{"compound": "L12 Ni3Ge", "space_group": "Pm-3m", "system": "-3% biaxial strain in the (111) plane", "method": "CHGNet 0.3.0 (machine-learned potential)", "energy relative to the unstrained cell [meV/atom]": 14.19, "mean in-plane stress, positive in tension [GPa]": -7.488}
{"compound": "In3GaAlP5", "space_group": "Cm", "method": "r2SCAN meta-GGA", "lattice constant a [Å]": 13.44, "lattice constant b [Å]": 4.041, "lattice constant c [Å]": 9.922, "density [g/cm³]": 4.220, "mean distance to the nearest neighbour [Å]": 2.421, "β of the conventional cell [°]": 119.5}
{"compound": "Ti3BC3", "space_group": "P4/mmm", "system": "on the lattice of Sc3BC3", "method": "r2SCAN meta-GGA", "density of states within about 0.2 eV of the Fermi level [states/eV per atom]": 0.337}
{"compound": "Au2Cu", "space_group": "C2/m", "method": "vdW-DF-C09", "remark": "doubtful: it relaxed to a cell whose proportions differ from the given one's by over 8%", "density of states within about 0.4 eV of the Fermi level [states/eV per atom]": 0.280}
{"compound": "SrCdSn2O6", "space_group": "R3", "method": "MACE-MPA-0 (machine-learned potential)", "remark": "without LO-TO splitting", "highest zone-center phonon frequency [cm-1]": 681}
{"compound": "GeBi2SeTe3", "space_group": "R3m", "method": "rVV10", "remark": "without LO-TO splitting", "highest zone-center phonon frequency [cm-1]": 166}
{"compound": "Ba3Sc2Cu2O5S2", "space_group": "I4/mmm", "system": "-0.75% uniaxial strain along [001]", "method": "r2SCAN+D3(BJ)-ATM", "lowest optical phonon at the zone centre (negative if imaginary) [cm⁻¹]": 45.78, "mean electronic relative permittivity": 5.376, "long-wavelength refractive index (mean over directions)": 2.319, "birefringence (extraordinary less ordinary index)": -0.113}
{"compound": "SrMn2Sb2", "space_group": "P-3m1", "system": "-1% biaxial strain in the (0001) plane", "method": "DFT (PBEsol)", "remark": "not the ground state", "volume [Å³/atom]": 24.5}
{"compound": "Mg2SnGe2O8", "space_group": "C2/m", "method": "SevenNet-l3i5 (machine-learned potential)", "bulk modulus [GPa]": 135}
{"compound": "In3SbAs2", "space_group": "I-4m2", "method": "PBE0", "theoretical band gap [eV]": 0.74}
{"compound": "dicopper antimonide (Cu2Sb)", "space_group": "P63/mmc", "method": "HSE06 hybrid DFT", "remark": "doubtful: it includes the strain energy of another functional's geometry", "formation energy [eV/atom]": 0.13, "experiment": "Cu2Sb (P4/nmm): formation enthalpy = -12.6 kJ/mol (298 K)"}
{"compound": "HfNb3CN3", "space_group": "Amm2", "method": "DFT (PBEsol)", "remark": "without LO-TO splitting", "highest zone-center phonon frequency [cm-1]": 695}
{"compound": "Be4Te3Se", "space_group": "Amm2", "system": "+3% biaxial strain in the (010) plane, other dimensions held", "method": "HSE06 hybrid DFT", "theoretical band gap [eV]": 2.56}
{"compound": "In3S", "space_group": "R-3m", "system": "on the lattice of In3Se", "method": "r2SCAN meta-GGA", "resistivity times mean free path, ρλ (along c) [10⁻¹⁶ Ω m²]": 15.88}
{"compound": "Ga4N3Sb", "space_group": "Pm", "method": "GAM", "theoretical band gap [eV]": 0.00}
{"compound": "Y4SnGe3", "space_group": "Cm", "method": "HSE06 hybrid DFT", "theoretical band gap [eV]": 0.00}
{"compound": "Cs2SnBrCl3I2", "space_group": "Fmm2", "system": "+3% biaxial strain in the (100) plane, other dimensions held", "method": "r2SCAN meta-GGA", "theoretical smallest direct gap [eV]": 1.592}
{"compound": "In2Ga2AsSb3", "space_group": "Pmm2", "method": "SevenNet-0 (machine-learned potential)", "lowest optical phonon at the zone centre (negative if imaginary) [cm⁻¹]": 40.22}
{"compound": "Ti4CP2N", "space_group": "P-3m1", "method": "r2SCAN meta-GGA", "density of states within about 0.2 eV of the Fermi level [states/eV per atom]": 0.428}
{"compound": "ZrSc2Fe3Pt6", "space_group": "C2/m", "method": "HSE06 hybrid DFT", "volume [Å³/atom]": 15.7}
{"compound": "Cs5AgCl4", "space_group": "I4/mmm", "system": "on the lattice of Cs5AgBr4", "method": "DSH", "theoretical band gap [eV]": 2.87}
{"compound": "FeVF6", "space_group": "Fm-3m", "method": "HLE17", "remark": "not the ground state", "largest spin moment on one atom [μB]": 4.161}
{"compound": "Mn2CoGe", "space_group": "F-43m", "system": "-1.5% uniaxial strain along [001]", "method": "r2SCAN meta-GGA", "remark": "without LO-TO splitting", "highest zone-center phonon frequency [cm-1]": 273}
{"compound": "LaAuOSe", "space_group": "P4/nmm", "method": "vdW-DF-C09", "mean electron effective mass [m_e]": 0.18}
{"compound": "TiIrRhIn", "space_group": "I-4m2", "system": "+1% biaxial strain in the (001) plane", "method": "optB88-vdW", "density of states within about 0.2 eV of the Fermi level [states/eV per atom]": 0.338, "mean Fermi velocity [10⁵ m/s]": 5.455, "energy relative to the unstrained cell [meV/atom]": 2.493, "mean in-plane stress, positive in tension [GPa]": 2.357}
{"compound": "NaBeSb", "space_group": "P63/mmc", "method": "r2SCAN+D3(BJ)", "formation energy [eV/atom]": -0.28}
{"compound": "RbHS", "space_group": "P21/m", "method": "HSE06 hybrid DFT", "volume [Å³/atom]": 27.2}
{"compound": "wurtzite cadmium sulphide", "space_group": "P63mc", "system": "+1.5% biaxial strain in the (11-20) plane, other dimensions held", "method": "PBEsol+D3(BJ)+SOC", "theoretical smallest direct gap [eV]": 0.898, "experiment": "unstrained CdS (wurtzite, P63mc): band gap = 2.45 eV (direct)"}
{"compound": "BaCu2Sn", "space_group": "R-3m", "system": "on the lattice of BaAu2Sn", "method": "rev-vdW-DF2", "density of states within about 0.2 eV of the Fermi level [states/eV per atom]": 0.345, "mean Fermi velocity [10⁵ m/s]": 6.304}
{"compound": "In3Al2P4Sb", "space_group": "R3m", "method": "r2SCAN meta-GGA", "mean electron effective mass [m_e]": 0.11}
{"compound": "CsKLi2Sn2S4", "space_group": "Cm", "method": "PBE0", "theoretical smallest direct gap [eV]": 3.046}
{"compound": "InAl5PAs5", "space_group": "Pmm2", "system": "at 4 GPa", "method": "HSE06 hybrid DFT", "theoretical band gap [eV]": 1.89}